When V impurity in cubic W (Pm-3n, No. 223) is calculated with PBEsol on r²SCAN geometries (remark: the same calculation in r2SCAN missed its lab check on differences between solutes), the equilibrium activation energy of diffusion by vacancies, from its most stable site is 6.47 eV. When Ga impurity in hexagonal Os (P6<sub>3</sub>/mmc, No. 194) is calculated with RPBE on r²SCAN geometries (remark: the same calculation in r2SCAN missed its lab check on differences between solutes), the equilibrium activation energy of diffusion by vacancies, from its most stable site is 5.45 eV. We ran PBEsol on r²SCAN geometries on Y impurity in cubic Cu (Fm-3m, No. 225) (remark: the same calculation in r2SCAN missed its lab check on differences between solutes) and found that its equilibrium activation energy of diffusion by vacancies, from its most stable site is 1.40 eV. We ran RPBE on r²SCAN geometries on K impurity in cubic Al (Fm-3m, No. 225) (remark: the same calculation in r2SCAN missed its lab check on differences between solutes) and found that its equilibrium activation energy of diffusion by vacancies, from its most stable site is 0.62 eV. When dissolved Sc in Zr (P63/mmc) is calculated with RPBE on r²SCAN geometries (remark: the same calculation in r2SCAN missed its lab check on differences between solutes), the equilibrium activation energy of diffusion by vacancies, from its most stable site is 2.73 eV. When Cd impurity in cubic Ag (Fm-3m, No. 225) is calculated with PBEsol on r²SCAN geometries (remark: the same calculation in r2SCAN missed its lab check on differences between solutes), the equilibrium activation energy of diffusion by vacancies, from its most stable site is 1.69 eV.